* hexagonal Ta2AlC in P6_3/mmc, Re diffusing interstitially: DFT (r2SCAN) m_Re at the TS 0 μB, relaxation volume at the saddle point 16.2 Å³, minimum Re-Al distance at the transition state 2.27 Å, minimum Re-Ta distance at the transition state 2.75 Å